Computed values

With DFT-r2SCAN, we obtain for B in bcc W at the Σ = 3 symmetric tilt boundary, GB plane (111), rotation axis [1-10] (most stable site, solute coverage of 1 atom per 0.70 nm²) a d_min(B-W) at the B solute of 2.18 Å, a Q_Bader(B solute) of -1.02 e and a Voronoi volume VV of solute B of 11.9 Å^3.